{"formula": "wurtzite AlAs", "xc": "RPBE+D3", "lowest optical phonon at the zone centre (negative if imaginary) [cm⁻¹]": 68.89}
{"formula": "AlScBi₂O₆", "sg": "P4/mmm, tetragonal", "xc": "WC", "computed band gap [eV]": 0.69}
{"formula": "CrMoSi₂", "sg": "P2₁, monoclinic", "case": "-2.4% biaxial strain in the (001) plane", "xc": "r²SCAN", "remark": "doubtful", "net moment [μB/atom]": 0.44}
{"formula": "ordered AlP₀.₇₅As₀.₂₅", "sg": "Amm2, orthorhombic", "case": "+2% biaxial strain in the (001) plane, other dimensions held", "xc": "DFT-LDA", "remark": "doubtful", "mean electron mass [m_e]": 0.31}
{"formula": "SnCuLu", "sg": "P6₃mc, hexagonal", "case": "-1.6% biaxial strain in the (10-10) plane", "xc": "GGA-PBEsol", "volume [Å³/atom]": 19.4}
{"formula": "CdZrSb2", "sg": "R3m", "case": "on the lattice of CdTiSb2", "xc": "GGA-PBEsol", "mean distance to the nearest neighbour [Å]": 2.801, "mean distance from the Zr site to its 7 nearest neighbours [Å]": 3.009}
{"formula": "ordered PbGe₀.₅Si₂.₅", "sg": "Cm, monoclinic", "case": "-1% uniaxial strain along [010]", "xc": "r²SCAN", "lattice constant a [Å]": 8.175, "lattice constant b [Å]": 8.188, "lattice constant c [Å]": 5.856, "density [g/cm³]": 5.316, "mean distance to the nearest neighbour [Å]": 2.463, "shortest distance from Si to its first shell of neighbours [Å]": 2.404}
{"formula": "SnPbGe2", "sg": "P3m1", "xc": "r²SCAN", "computed band gap [eV]": 0.00}
{"formula": "Sn₂GePb₅", "sg": "P3m1, trigonal", "xc": "GGA-PBEsol", "volume [Å³/atom]": 37.1}
{"formula": "Ag₂Mg", "sg": "Immm, orthorhombic", "xc": "PET-MAD-S 1.6 (machine-learned potential)", "remark": "without LO-TO splitting", "top optical phonon [cm-1]": 214}
{"formula": "Ta₃HfSi₄", "sg": "Pmm2, orthorhombic", "case": "at 10 GPa", "xc": "GGA-PBE", "lattice constant a [Å]": 3.240, "lattice constant b [Å]": 8.022, "lattice constant c [Å]": 4.815, "density [g/cm³]": 11.06, "mean distance to the nearest neighbour [Å]": 2.640, "shortest distance from Hf to its first shell of neighbours [Å]": 2.686}
{"formula": "MoSeTe", "sg": "P6̄m2, hexagonal", "case": "+3.6% biaxial strain in the (0001) plane", "xc": "rev-vdW-DF2", "remark": "without LO-TO splitting", "top optical phonon [cm-1]": 314}
{"formula": "Ti₃Hf₃N₄O₆", "sg": "Cm, monoclinic", "xc": "GGA-PBEsol", "volume [Å³/atom]": 12.5}
{"formula": "cubic VCaO₃", "sg": "Pm3̄m, cubic", "case": "at 9 GPa", "xc": "DFT-LDA", "remark": "doubtful", "net moment [μB/atom]": 0.00}
{"formula": "InSb", "sg": "Pmmn, orthorhombic", "case": "-3% uniaxial strain along [010], other dimensions held", "xc": "GGA-PBE", "remark": "doubtful", "energy relative to the unstrained cell [meV/atom]": 8.463}
{"formula": "zinc-blende CuCl", "sg": "F4̄3m, cubic", "case": "-2% uniaxial strain along [001]", "xc": "GFN1-xTB (tight binding)", "energy relative to the unstrained cell [meV/atom]": 0.531, "uniaxial stress, positive in tension [GPa]": -0.400}